{"formula": "Li3SbO4", "sg": "I4/mmm", "xc": "PBEsol", "elastic Debye temperature [K]": 663.1}
{"formula": "LiCuHgSiS4", "sg": "I-4", "xc": "LDA", "elastic Debye temperature [K]": 278.4}
{"formula": "MnRhTe", "sg": "F-43m", "xc": "SOGGA", "elastic Debye temperature [K]": 235.3}
{"formula": "Au3VSSe3", "sg": "R3m", "xc": "r2SCAN", "elastic Debye temperature [K]": 163.3}
{"formula": "CdAl2O4", "sg": "Imma", "case": "lattice fixed to that of CdFe2O4", "xc": "HSE06", "elastic Debye temperature [K]": 570.1}
{"formula": "CaPtInSn", "sg": "Cmc2_1", "case": "at 2 GPa", "xc": "PBEsol", "elastic Debye temperature [K]": 252.2}
{"formula": "Mg2NbN3", "sg": "C2/c", "case": "on the lattice of Mg2SbN3", "xc": "PBEsol", "elastic Debye temperature [K]": 578.2}
{"formula": "Y2O", "sg": "P-3m1", "xc": "PBEsol", "elastic Debye temperature [K]": 308.4}
{"formula": "D022 TaAl3", "xc": "PBEsol", "elastic Debye temperature [K]": 520.4}
{"formula": "AuAlGeSe4", "sg": "I-4", "case": "lattice fixed to that of AuAlSiSe4", "xc": "PBEsol", "elastic Debye temperature [K]": 216.1}
{"formula": "Li5PTe", "sg": "P4/mmm", "case": "lattice fixed to that of Li5PSe", "xc": "PBEsol", "elastic Debye temperature [K]": 466.1}
{"formula": "Na2Nb2Se3S", "sg": "P3m1", "xc": "PBEsol", "elastic Debye temperature [K]": 355.8}
{"formula": "LaIrGa2", "sg": "Cmcm", "xc": "PBEsol", "elastic Debye temperature [K]": 200.8}
{"formula": "NaAgI6", "sg": "P-1", "xc": "PBEsol", "elastic Debye temperature [K]": 93.08}
{"formula": "monoclinic CaC2-II", "case": "lattice fixed to that of EuC2", "xc": "r2SCAN", "elastic Debye temperature [K]": 305.7}
{"formula": "Heusler Co2FeGa", "xc": "LDA", "elastic Debye temperature [K]": 486.8}